Computed values

| crystal | space group | case | method | remark | result |
|---|---|---|---|---|---|
| BeGaAlSe4 | I-4 | +1.6% biaxial strain in the (001) plane, other dimensions held | HSE06 hybrid DFT | - | lowest optical phonon frequency at Γ (imaginary shown as negative) 95.75 1/cm |
| AlSc2In3N6 | P3m1 | - | GGA-PBEsol | - | theoretical E_gap 1.6 eV |
| IrCu8 | I4/mmm | +1.5% uniaxial strain along [110] | r2SCAN+rVV10 | - | D(E) averaged from about 0.2 eV below to about 0.2 eV above E_F 0.438 states/eV per atom; strain energy E_s 0.694 meV per atom; longitudinal stress in uniaxial tension (+) or compression (−) 1.248 GPa |
| NOClF4 | I4cm | at 3 GPa | HSE06+D3 | - | theoretical direct gap E_g,dir 3.897 eV |
| ordered Hf3Te0.5Se1.5 | Amm2 | +1.5% biaxial strain in the (001) plane, other dimensions held | rVV10 | - | D(E) averaged from about 0.2 eV below to about 0.2 eV above E_F 0.400 states/eV per atom; strain energy E_s 7.839 meV per atom; mean in-plane normal stress in the tension-positive convention 3.409 GPa |
| ZnPb4S2Te3 | R3m | - | PET-OMat-S (machine-learned potential) | - | formation energy per atom -0.3 eV atom⁻¹ |
| In4AlAsSb4 | R3m | - | LAK | doubtful: it includes the strain energy of another functional's geometry | formation energy per atom -0.3 eV atom⁻¹ |
| NaCdBi | F-43m | - | PET-MAD-S 1.6 (machine-learned potential) | - | bulk modulus B_0 33 GPa |